DFT results

With LAK + Boltzmann transport with a constant mean free path, we obtain for Ba3Hg10In (Immm) (r2SCAN structure, axes a < b < c) (remark: the same calculation in r2SCAN missed its lab check; a component's sign depends on the scattering that is assumed) a 295 K ordinary Hall coeff. (low field, B along a, − for electrons, + for holes) of -0.067 ×10⁻¹⁰ m³/C, an ordinary Hall effect (OHE) coefficient in a weak b-axis magnetic field at 295 K (negative for electrons) of -0.631 ×10⁻¹⁰ m³/C, a normal Hall coefficient at 295 K in a weak magnetic field parallel to c (negative for n-type conduction) of -5.87 ×10⁻¹⁰ m³/C and an ordinary ⟨R$_H$⟩ (295 K, B → 0, orientation average) of -2.19 ×10⁻¹⁰ m³/C.